Calculated properties

Compound, Symmetry, Theory, Remark, Mixing enthalpy with respect to R-3 MgTiO3 and R-3 MgGeO3 [meV/atom]
Mg2TiGeO6, R3, PBE0, doubtful: it includes the strain energy of another functional's geometry, 24.96